rev-vdW-DF2 predicts that dissociation of adsorbed SiCl4 into SiCl3* and Cl* on Si-terminated NbSi2(10-12) bearing 6.5 CH3 per nm² (1.53 nm² cell) (remark: this method missed its lab check on clean surfaces' barriers; the barrier may be too high, as the path starts above the reactants' lowest state; the surface itself rearranges; may include a further rebuilding of the surface; the barrier may be too low, as DFT didn't follow the whole path) has an E_a,app (from the gas-phase reactant) of 1.08 eV. optB88-vdW//rev-vdW-DF2 predicts that SiH2Cl on the Si-terminated (111) surface of NiSi2 precovered with 8.7 Cl/nm² (1.15 nm² cell) (remark: the same calculation in rev-vdW-DF2 missed its lab check on clean surfaces; the surface itself rearranges; the layer rearranges into a higher form than its reference, and a lower one may exist) has a formation energy taking SiH4(g), HCl(g) and H2(g) as reference states of -0.19 eV and a weakening of adsorption relative to the clean surface (positive if weaker) of 1.40 eV. HISS gives a Cu substitutional on Ga in GaP (net spin 2 μB at charge 0 and 1 μB at charge -1) a configuration-coordinate difference ΔQ between the q = 0 and q = -1 equilibrium geometries of 1.70 amu^½ Å and a largest atomic displacement between the 0 and -1 charge states of 0.07 angstrom. ωB97M-V/C-PCM//B3LYP-D4 gives the oxidation of the Si–Ge bond in SiGe (modeled as a SiH2(OH)-GeH3 cluster) by H2O2 together with F⁻ in aqueous solution (3 further explicit waters, etchant at 1 mol/L, its parts already together, an alternative to the lowest path found, multistep oxidation) (remark: this method missed its lab check; ωB97M-V's barriers for Ge and SiGe are far above those from measured etch rates) a free energy of activation ΔG_act (25 °C, max. rise from reactants or any prior minimum) of 61.2 kJ mol⁻¹. harmonic transition-state theory on optB88-vdW//rev-vdW-DF2 gives the surface reaction CH2NH* → CH2* + NH* on η2 CuAl(001) (Al/Cu termination, b < c < a setting) (remark: the same calculation in rev-vdW-DF2 missed its lab check on barriers) a 200 °C forward rate constant, log10(k/s⁻¹) of -1.9, a 300 °C forward rate constant, log10(k/s⁻¹) of 0.9, a 400 °C forward rate constant, log10(k/s⁻¹) of 2.9, a common logarithm of the rate constant of the back reaction in s⁻¹ per site, at 300 °C and unit coverages of -0.9 and a base-10 logarithm of the reactive sticking coefficient at 300 °C of 0.0. rev-vdW-DF2 predicts that the band of the bend of OH bonded to Ga and Hf (the lower in wavenumber of 2 such; one mode per cell) at the reacting site after the step O-H* + GaEt3 → O-GaEt2* + C2H6 on OH-covered monoclinic HfO2(-111) (2.3 terminal OH nm⁻², 2.3 bridging OH nm⁻²) (1.3 nm² cell) (remark: such values missed their lab check in r2SCAN+rVV10; the product may have lower forms) has a harmonic vibrational wavenumber ν̃ of 576 1/cm. r2SCAN+rVV10 predicts that the reaction Zn-O + H2 → Zn-H + H-O of one molecule with one Zn-O bond in ZnSnO3 in non-crystalline form (at one 1.99 Å bond picked as typical, with the attacked Zn bonded to 4 O, and the leaving O to 4 Zn at angles of 90°, 109° and 113° to the bond, with the molecule beside it, before it reacts) (remark: a learned potential made the glass) has a Bader effective charge of the Zn being attacked of 1.31 e, a q_Bader(leaving O) of -1.24 e, a Bader charge q of the attacking H from the incoming molecule of -0.11 e and a partial charge (Bader) on the transferred H of 0.09 e. PBE0-D3(BJ)/SMD//B3LYP-D4 gives F⁻-induced Ge-Ge bond breaking in GeH2(GeH3)-GeH3 (a germanium cluster model) in water (2 further explicit waters, etchant at 1 mol/L, direct path with no adduct) (remark: this method missed its lab check; no saddle was found, so a constrained structure stands in for it; in ωB97M-V/SMD it lies below a neighboring minimum, so is no barrier from that side) a G(TS1) − G(separated reactants) for Ge-F formation and Ge-Ge cleavage at 25 °C of 128.7 kJ mol⁻¹. HSE06 ΔSCF on r2SCAN+rVV10 geometries predicts that a Ti atom (in C9H21O3Ti; bonded to 3 O, and to 3 O of the surface) of the adsorbed product of the step O-H* + Ti(OiPr)4 → O-Ti(OiPr)3* + iPrOH on hydroxylated monoclinic ZrO2(001) surface (7.5 bridging OH/nm²) (coverage 0.93 per nm²) (remark: its lab check passed, but had no case like this; its calibration, in a metal, may not carry over; the product may have lower forms; less sure for a transition metal in a compound) has a Ti 2p3/2 core-level binding energy (CLBE, from the surface's pre-adsorption vacuum level, aligned to one measured peak) of 462.74 eV. PBEsol on r2SCAN geometries predicts that an extra Ni atom in amorphous Ta3N5 (mean over cells' lowest sites) (remark: not checked against measurements; a learned potential made the glass; an electronic state is unsure; this method may prefer other sites) has a (3+/2+) CTL above the VBM of 0.68 eV and a (2+/+) CTL above the VBM of 0.75 eV. dielectric-dependent r2SCAN hybrid on r2SCAN geometries predicts that As-core undissociated 60° dislocation with Be on the Al site, in cubic AlAs (space group F-43m) (Burgers vector 1/2⟨110⟩, line along ⟨110⟩, glide plane (111), core structure: glide set, with a 5/7 ring and a single period, one defect per 16.1 Å of line) (remark: the same calculation in r2SCAN missed its lab check in Si; includes the potential of a charged line, which depends on the cell) has a defect–dislocation binding energy at midgap E_F, q = +1 at the core and q = -1 in the bulk, positive for attraction of 0.16 eV. r2SCAN ΔSCF on r2SCAN+rVV10 geometries gives a C atom (bonded to 3 H and C; C-C 1.52 Å; one of 2 alike) of intact adsorbed Ti(OiPr)4 on bare Cu(111) (coverage 0.67 per nm²) (remark: its lab check passed, but had no case like this; the hole is probably overscreened in this small cell; a charge-transfer final state, so the main line may lie higher) a C 1s core-level binding energy (CLBE, Fermi-level reference, aligned to one measured peak) of 286.48 eV.